First-principles data

MgCaSe2 in P4/mmm / r2SCAN meta-GGA / m_e* (DOS): 0.30 m_0 / effective density of states in the conduction band at 300 K: 4.2e+18 per cm³ / ΔE to next CB: 1.12 eV / effective mass of holes: 0.86 m_0 / m_h* (DOS): 1.5 m_0 / VB effective density of states at 300 K: 4.4e+19 per cm³